Mo substituting for Ni at the Σ3 (112)[11̄0] symmetric tilt grain boundary in NiAl with the CsCl structure (most open Ni substitutional site, solute coverage 1/0.80 nm⁻²) was studied in r2SCAN meta-GGA (remark: not checked against measurements), where its segregation energy from a substitutional site in bulk NiAl (negative if bound) equals -0.44 eV.